| compound | case | method | remark | result |
|---|---|---|---|---|
| freestanding ZrO₂ membrane with (111) faces and 5 cation layers, derived from the polar oIII polymorph (Pca2_1) | polar axis c, with 3 H2O taken up on each face per 46 Å² cell | LDA on r2SCAN+rVV10 geometries | the same calculation in r2SCAN+rVV10 missed its lab check; includes the effect of the field from its faces' net charge | integral adsorption energy per H₂O, starting from the uncovered film (negative for exothermic uptake) -1.643 eV |
| freestanding HfO₂ membrane with (011) faces and 8 cation layers, derived from the polar oIII polymorph (Pca2_1) | polar axis c, at +3% biaxial strain, with 1 × (OH⁻ added on the positive face and H⁺ added on the negative face) per 39 Å² cell | r2SCAN+rVV10 | not checked against measurements; rough, as the bare film leaves this phase | H₂O adsorption energy per pair of charges placed on the faces, relative to the clean slab (negative if exothermic) -1.497 eV |